First-principles data

derived from HSE06, and from the study of doping limits (r²SCAN, against HSE06's band edges) gives In2Ti2O7 (space group C2/m) an energy difference between the n-type and p-type doping limits of 2.48 eV.

derived from HSE06, and from the study of doping limits (r²SCAN+rVV10, against HSE06's band edges) gives Cd4ZnTe5 (space group R3m) an energy difference between the n-type and p-type doping limits of 2.00 eV.

derived from HSE06, and from the study of doping limits (r²SCAN, against HSE06's band edges) gives ordered Cd0.25Zn0.75Se (space group P-43m) an energy difference between the n-type and p-type doping limits of 2.81 eV.

derived from HSE06, and from the study of doping limits (r²SCAN, against HSE06's band edges) gives CuIn3P2S2 (space group P-4m2) an energy difference between the n-type and p-type doping limits of 0.82 eV.

derived from HSE06, and from the study of doping limits (r²SCAN+rVV10, against HSE06's band edges) predicts that ZnAlSbTe (space group P3m1) has an energy difference between the n-type and p-type doping limits of 0.38 eV.

derived from HSE06, and from the study of doping limits (r²SCAN, against HSE06's band edges) gives Zn3In2Se6 (space group R3) an energy difference between the n-type and p-type doping limits of 0.93 eV.

derived from HSE06, and from the study of doping limits (r²SCAN, against HSE06's band edges) gives kesterite CZGS (space group I-4) an energy difference between the n-type and p-type doping limits of 0.79 eV.

derived from HSE06, and from the study of doping limits (r²SCAN+rVV10, against HSE06's band edges) gives Cu2ZnSiTeS3 (space group Cm) an energy difference between the n-type and p-type doping limits of 0.61 eV.

derived from HSE06, and from the study of doping limits (r²SCAN, against HSE06's band edges) predicts that AgMgGaTe3 (space group I-42d) has an energy difference between the n-type and p-type doping limits of 0.78 eV.

derived from HSE06, and from the study of doping limits (r²SCAN, against HSE06's band edges) predicts that Mg4TiN4 (space group P-1) has an energy difference between the n-type and p-type doping limits of 2.12 eV.

derived from HSE06+D3, and from the study of doping limits (r²SCAN, against HSE06's band edges) predicts that LiPN2 (space group I-42d) has an energy difference between the n-type and p-type doping limits of 3.98 eV.

derived from HSE06, and from the study of doping limits (r²SCAN, against HSE06's band edges) gives In2S3 (space group P61) an energy difference between the n-type and p-type doping limits of 1.90 eV.

derived from HSE06, and from the study of doping limits (r²SCAN, against HSE06's band edges) predicts that Lu2MgSe4 (space group Fd-3m) has an energy difference between the n-type and p-type doping limits of 2.99 eV.

derived from HSE06, and from the study of doping limits (r²SCAN+rVV10, against HSE06's band edges) gives ZrAuIn (space group F-43m) an energy difference between the n-type and p-type doping limits of 1.67 eV.

derived from HSE06, and from the study of doping limits (r²SCAN+rVV10, against HSE06's band edges) predicts that half-Heusler TiPtSn has an energy difference between the n-type and p-type doping limits of 1.79 eV.

derived from HSE06, and from the study of doping limits (r²SCAN+rVV10, against HSE06's band edges) gives CuCd2InS4 (space group I-42m) an energy difference between the n-type and p-type doping limits of 0.83 eV.

derived from HSE06, and from the study of doping limits (r²SCAN, against HSE06's band edges) predicts that ordered GaSb0.125As0.875 (space group F-43m) has an energy difference between the n-type and p-type doping limits of 2.24 eV.

derived from HSE06, and from the study of doping limits (r²SCAN+rVV10, against HSE06's band edges) predicts that ordered Mg0.5Cd0.5Te (space group R3m) has an energy difference between the n-type and p-type doping limits of 2.18 eV.

derived from HSE06, and from the study of doping limits (r²SCAN, against HSE06's band edges) predicts that ordered ZnSiAs0.5P1.5 (space group C2) has an energy difference between the n-type and p-type doping limits of 1.87 eV.

derived from HSE06, and from the study of doping limits (r²SCAN+rVV10, against HSE06's band edges) gives CsDyZnSe3 (space group Cmcm) an energy difference between the n-type and p-type doping limits of 2.69 eV.